| Crystal | Case | Theory | Remark | Electronic reaction energy [eV] | Reaction free energy with each gas at 1 bar (200 °C) [eV] | Reaction free energy with each gas at 1 bar (300 °C) [eV] | Reaction free energy with each gas at 1 bar (400 °C) [eV] |
|---|---|---|---|---|---|---|---|
| reaction Pt(CH3)2(cod)(g) + CH3CH2OH(g) → Pt(s) + cod(g) + CH3CHO(g) + 2 CH4(g) | cod: 1,5-cyclooctadiene | RPBE//rev-vdW-DF2 | this method missed its lab check, putting depositions too far uphill | -1.18 | -2.76 | -3.05 | -3.34 |